DFT results

With rev-vdW-DF2, we obtain for an ordered monolayer of the sulfonic acid C4H10O3S (R-SO3H → RSO3* + ½ H2, R = butyl) on pristine Cu(111) (5.21 molecules per nm², 2 per cell) a number of gauche dihedrals in the tail chains of 0 per cell, an avg. no. of bonds to substrate of 2.5 per molecule and a mean bond length between adsorbate O and surface Cu of 2.09 Å.
Calculations on an ordered monolayer of the amine C12H27N (R-NH2 → RNH2*, R = dodecyl) on bare anatase TiO2(101) (5.17 molecules per nm², 2 per cell) with rev-vdW-DF2 yield a number of gauche dihedrals in the tail chains of 0 per cell, an avg. no. of bonds to substrate of 1 per molecule and a mean bond length between adsorbate N and surface Ti of 2.33 Å.
Calculations on an ordered monolayer of the phosphonic acid C11H25O3P (R-PO(OH)2 → RPO3H* + ½ H2, R = undecyl) on pristine Mo(110) (4.09 molecules per nm², 2 per cell) with rev-vdW-DF2 yield a number of gauche dihedrals in the tail chains of 0 per cell, an avg. no. of bonds to substrate of 3.5 per molecule and a mean bond length between adsorbate O and surface Mo of 2.30 Å.
With rev-vdW-DF2, we obtain for an ordered monolayer of the alcohol C4H10O (R-OH → RO* + H*, R = butyl, H* on a surface anion) on bare monoclinic HfO2(001) (2.53 molecules per nm², 2 per cell) a number of gauche dihedrals in the tail chains of 0 per cell, an avg. no. of bonds to substrate of 2 per molecule and a mean bond length between adsorbate O and surface Hf of 2.15 Å.
Calculations on an ordered monolayer of the thiol C12H23F3S (R-SH → RS* + ½ H2, R = 12,12,12-trifluorododecyl) on bare W(110) (4.04 molecules per nm², 2 per cell) with rev-vdW-DF2 yield a number of gauche dihedrals in the tail chains of 0 per cell, an avg. no. of bonds to substrate of 3 per molecule and a mean bond length between adsorbate S and surface W of 2.44 Å.
With rev-vdW-DF2, we obtain for an ordered monolayer of the phosphonic acid C18H39O3P (R-PO(OH)2 → RPO3H* + H*, R = octadecyl, H* on a surface anion) on bare wurtzite ZnO(10-10) (3.98 molecules per nm², 2 per cell) (remark: a proton has passed between the heads, so the equation gives their average form) a number of gauche dihedrals in the tail chains of 0 per cell, an avg. no. of bonds to substrate of 1.5 per molecule and a mean bond length between adsorbate O and surface Zn of 1.93 Å.
Calculations on an ordered monolayer of the silanetriol C12H25F3O3Si (O-H* + R-Si(OH)3 → O-Si(OH)2R* + H2O, R = 12,12,12-trifluorododecyl) on hydroxylated (0001) surface of α-quartz SiO$_{2}$ (geminal silanols, 9.7 OH/nm²) (3.25 molecules per nm², 2 per cell) with rev-vdW-DF2 (remark: the silanes aren't cross-linked) yield a number of gauche dihedrals in the tail chains of 0 per cell, an avg. no. of bonds to substrate of 1 per molecule and a mean bond length between adsorbate Si and surface O of 1.69 Å.
Calculations on an ordered monolayer of the aminosilane C15H35NSi (O-H* + R-SiMe2(NMe2) → O-SiMe2R* + HNMe2, R = undecyl) on hydroxyl-covered (0001) plane of α-phase Al$_{2}$O$_{3}$ with 15.3 × 10¹⁴ bridging OH groups per cm² (2.04 molecules per nm², 2 per cell) with rev-vdW-DF2 yield a number of gauche dihedrals in the tail chains of 0 per cell, an avg. no. of bonds to substrate of 1 per molecule and a mean bond length between adsorbate Si and surface O of 1.67 Å.
With rev-vdW-DF2, we obtain for an ordered monolayer of the phosphonic acid C10H6F17O3P (R-PO(OH)2 → RPO3H* + ½ H2, R = 1H,1H,2H,2H-perfluorodecyl) on pristine Ta(110) (2.61 molecules per nm², 1 per cell) a number of gauche dihedrals in the tail chains of 0 per cell, an avg. no. of bonds to substrate of 4 per molecule and a mean bond length between adsorbate O and surface Ta of 2.29 Å.
Calculations on an ordered monolayer of the alcohol C8H18O (R-OH → RO* + ½ H2, R = octyl) on pristine Co(0001) (4.76 molecules per nm², 1 per cell) with rev-vdW-DF2 yield a number of gauche dihedrals in the tail chains of 0 per cell, an avg. no. of bonds to substrate of 3 per molecule and a mean bond length between adsorbate O and surface Co of 1.99 Å.
Calculations on an ordered monolayer of the thiol C8H18S (R-SH → RS* + ½ H2, R = octyl) on pristine Au(111) (4.58 molecules per nm², 1 per cell) with rev-vdW-DF2 (remark: without the metal adatoms that real thiolates bind; without the herringbone reconstruction) yield a number of gauche dihedrals in the tail chains of 0 per cell, an avg. no. of bonds to substrate of 2 per molecule and a mean bond length between adsorbate S and surface Au of 2.49 Å.
With rev-vdW-DF2, we obtain for an ordered monolayer of the alkene C10H20 (Si-H* + R-CH=CH2 → Si-CH2CH2R*, R = octyl) on Si(111), with one H on each top Si atom (5.21 molecules per nm², 2 per cell) a number of gauche dihedrals in the tail chains of 0 per cell, an avg. no. of bonds to substrate of 1 per molecule and a mean bond length between adsorbate C and surface Si of 1.92 Å.
Calculations on an ordered monolayer of the phosphonic acid C10H6F17O3P (R-PO(OH)2 → RPO3H* + ½ H2, R = 1H,1H,2H,2H-perfluorodecyl) on bare TiN(100) (3.74 molecules per nm², 2 per cell) with rev-vdW-DF2 yield a number of gauche dihedrals in the tail chains of 2 per cell, an avg. no. of bonds to substrate of 2.5 per molecule and a mean bond length between adsorbate O and surface Ti of 2.23 Å.
With rev-vdW-DF2, we obtain for an ordered monolayer of the phosphonic acid C8H19O3P (R-PO(OH)2 → RPO3H* + H*, R = octyl, H* on a surface anion) on bare m-ZrO$_{2}$(-111) surface (2.25 molecules per nm², 1 per cell) (remark: protons moved, so the layer isn't quite the equation's product) a number of gauche dihedrals in the tail chains of 0 per cell, an avg. no. of bonds to substrate of 3 per molecule and a mean bond length between adsorbate O and surface Zr of 2.19 Å.
With rev-vdW-DF2, we obtain for an ordered monolayer of the carboxylic acid C19H38O2 (R-COOH → RCOO* + ½ H2, R = octadecyl) on pristine Ag(111) (5.56 molecules per nm², 2 per cell) a number of gauche dihedrals in the tail chains of 0 per cell, an avg. no. of bonds to substrate of 2.5 per molecule and a mean bond length between adsorbate O and surface Ag of 2.32 Å.
With rev-vdW-DF2, we obtain for an ordered monolayer of the phosphonic acid C12H24F3O3P (R-PO(OH)2 → RPO3H* + ½ H2, R = 12,12,12-trifluorododecyl) on bare Ru(0001) (4.54 molecules per nm², 2 per cell) a number of gauche dihedrals in the tail chains of 0 per cell, an avg. no. of bonds to substrate of 3 per molecule and a mean bond length between adsorbate O and surface Ru of 2.23 Å.
With rev-vdW-DF2, we obtain for an ordered monolayer of the phosphonic acid C12H24F3O3P (R-PO(OH)2 → RPO3H* + H*, R = 12,12,12-trifluorododecyl, H* on a surface anion) on bare Cu2O(111) (3.23 molecules per nm², 1 per cell) (remark: a non-stoichiometric surface may be more stable; includes a rearrangement of the surface) a number of gauche dihedrals in the tail chains of 0 per cell, an avg. no. of bonds to substrate of 1 per molecule and a d(O_mol–Cu_surf) of 1.85 Å.
With rev-vdW-DF2, we obtain for an ordered monolayer of the alkene C10H20 (Ge-H* + R-CH=CH2 → Ge-CH2CH2R*, R = octyl) on Ge(100)-(2×1):H with one H per dimer Ge (3.13 molecules per nm², 1 per cell) a number of gauche dihedrals in the tail chains of 0 per cell, an avg. no. of bonds to substrate of 1 per molecule and a d(C_mol–Ge_surf) of 2.01 Å.
Calculations on an ordered monolayer of the thiol C11H24S (R-SH → RS* + H*, R = undecyl, H* on a surface anion) on bare m-WO$_{3}$(001) surface (1.84 molecules per nm², 1 per cell) with rev-vdW-DF2 (remark: protons moved, so the layer isn't quite the equation's product) yield a number of gauche dihedrals in the tail chains of 0 per cell, an avg. no. of bonds to substrate of 1 per molecule and a d(S_mol–W_surf) of 2.83 Å.